Calculated properties

Within LAK, orthorhombic LaN4NbSr2 [Pmn2_1] is found to have a calculated largest eigenvalue gap in the neighborhood of the Fermi level of 2.187 eV and a calculated occupied-unoccupied gap of 2.187 eV.
KSbSSe [Cm] was studied in TM, where its calculated energy band gap equals 0.96 eV.
a (101)-oriented tetragonal AgIn4Y5 surface [P4/mmm] (t_film = 10.5 Å) was studied in PBEsol, where its density of states N(E) averaged over approximately EF ± 0.2 eV equals 1.010 states/eV per atom.
The (0001) surface of AmCl3 [P63/m] (8.2 Å film) was studied in r²SCAN+SOC, where its largest single-site spin moment (m_max) equals 5.961 μ_B and its largest absolute orbital contribution to an atom's magnetic moment equals 1.100 μ_B.